CH₃CHCH(ads) → CH₂CHCH(ads) + H(ads) on CoAl(110) with mixed Al/Co termination was studied in rev-vdW-DF2 (remark: this method missed its lab check), where its activation energy (Ea) relative to the adsorbed reactant state equals 0.91 eV. Within r2SCAN+rVV10, wurtzite AlN with Zn on 12.5% of the cation sites and Mo on 4.17% of the cation sites (stress-free, one quasi-random Al40Zn6Mo2N48 cell) (remark: the gap is narrow, which makes responses unsure) is found to have a mean Z*⊥(N), perpendicular to c of -2.54 e and a mean Z*33 of N (3 ∥ c) of -2.74 e.